Calculated properties

MoZrS4 (Pmmn, orthorhombic), under uniaxial strain of +1.2% in the [100] direction
functional: OFR2
density of states within about 0.4 eV of the Fermi energy: 0.583 states/eV per atom